At the PBE0-D3(BJ) level, the gas-phase reaction ZrCl4 + NH3 → ZrCl3(NH2) + HCl (remark: not checked against measurements) shows a reaction entropy at 298 K and 1 bar of 25 J/(mol K).
At the ωB97X-D3(BJ) level, the gas-phase protolysis TiCpCl3 + HCOOH → Ti(HCOO)Cl3 + CpH shows an entropy of reaction at 298 K and 1 bar of 2.2 J/(mol K) and a ZPE contribution to the enthalpy of reaction of -6.3 kJ/mol.
According to ωB97X-D3(BJ), the protolytic elimination of CH4 from Pt(CH3)2(CO)2 + CH3OH to form Pt(CH3O)(CH3)(CO)2 in the gas phase has an entropy of reaction at 298 K and 1 bar of -38.4 J/(mol K) and a ZPE contribution to the enthalpy of reaction of -1.6 kJ/mol.
At the ωB97X-D3(BJ) level, the protolytic elimination of HCl from HfH2Cl2 + H2 to form HfH3Cl in the gas phase shows an entropy of reaction at 298 K and 1 bar of 19.6 J/(mol K) and a ZPE contribution to the enthalpy of reaction of 2.7 kJ/mol.
According to ωB97X-D3(BJ), the gas-phase addition Mo((CH3)3CN)2Cl2 + CH3OH → Mo((CH3)3CNH)((CH3)3CN)(CH3O)Cl2 has an entropy of reaction at 298 K and 1 bar of -171.3 J/(mol K) and a ZPE contribution to the enthalpy of reaction of 7.2 kJ/mol.
According to ωB97X-D3(BJ), the gas-phase protolysis Ta(NH2)2I3 + NH3 → Ta(NH2)3I2 + HI has an entropy of reaction at 298 K and 1 bar of -1.3 J/(mol K) and a ZPE contribution to the enthalpy of reaction of -12.6 kJ/mol.
According to ωB97X-D3(BJ), the bimolecular gas-phase exchange Zr(C2H5)Cl3 + Zn(C2H5)2 → Zr(C2H5)2Cl2 + Zn(C2H5)Cl has an entropy of reaction at 298 K and 1 bar of -13.9 J/(mol K) and a ZPE contribution to the enthalpy of reaction of -0.2 kJ/mol.
According to ωB97X-D3(BJ), the protolytic elimination of C2H6 from Al(C2H5)2Cl + HCl to form Al(C2H5)Cl2 in the gas phase has an entropy of reaction at 298 K and 1 bar of 7.5 J/(mol K) and a ZPE contribution to the enthalpy of reaction of 13.2 kJ/mol.
According to ωB97X-D3(BJ), the gas-phase abstraction TaH3Cp2 + CH3 → TaH2Cp2 + CH4 has an entropy of reaction at 298 K and 1 bar of -1.4 J/(mol K) and a ZPE contribution to the enthalpy of reaction of 13.8 kJ/mol.
According to ωB97X-D3(BJ), the gas-phase addition reaction of WO2Cl2 with HCOOH giving WO(HCOO)(OH)Cl2 has an entropy of reaction at 298 K and 1 bar of -176.2 J/(mol K) and a ZPE contribution to the enthalpy of reaction of 2.7 kJ/mol.
According to PBE0-D3(BJ), the gas-phase reaction Ga(SiH3)3 → Ga(SiH3)2 + SiH3 (remark: not checked against measurements) has a reaction entropy at 298 K and 1 bar of 163 J/(mol K).
At the ωB97X-D3(BJ) level, the gas-phase ligand exchange GeH(CH3)3 + Al(CH3)3 → Ge(CH3)4 + AlH(CH3)2 shows an entropy of reaction at 298 K and 1 bar of -8.4 J/(mol K) and a ZPE contribution to the enthalpy of reaction of -0.7 kJ/mol.